r2SCAN gives the (103) face of orthorhombic Y2SeS2 [Immm] a surface energy of 0.58 J/m².
HSE06 gives rhombohedral MgSnO3 [R3c] an energy of formation of -2.13 eV per atom.
r2SCAN predicts that orthorhombic RbOH [Cmc2_1] has an energy of formation of -1.41 eV per atom. As measured, RbOH (orthorhombic) has a formation enthalpy of -413 kJ/mol (298 K).
r²SCAN+rVV10 gives tetragonal Y2SiS [I4_1/amd] a volume of 23.1 Å³ per atom.
the RPA on formation and cohesion (on r²SCAN's orbitals) predicts that tetragonal LiBO2 [I-42d] has a cohesive energy by the RPA of 5.59 eV per atom and a formation energy by the RPA of -2.61 eV per atom. As measured, LiBO2 (P21/c) has a formation enthalpy of -1032.2 kJ/mol (298.15 K).
HSE06 predicts that monoclinic Na2MgSiO4 [Pc] has a calculated band gap of 5.64 eV.
r2SCAN predicts that monoclinic Cu2ZnIn2S5 [Cm] has a shear modulus of 28 GPa and a Young's modulus of 76 GPa.
r²SCAN+rVV10 gives tetragonal Mg5TeSe4 [I-4m2] a calculated band gap of 2.49 eV.
r2SCAN gives tetragonal BaYCuFeO5 [P4mm] a bulk modulus of 125 GPa.
r²SCAN+rVV10 gives monoclinic As2TeSe2 [P2_1/c] a density of 5.23 g/cm³, an energy above competing phases of -2 meV/atom and a cohesive energy of 2.90 eV/atom.
r2SCAN gives orthorhombic ScCuAl [Amm2] a bulk modulus of 106 GPa.
r2SCAN gives the (110) face of orthorhombic Mg2ZnSeS2 [Cmc2_1] an ionization potential of 6.65 eV.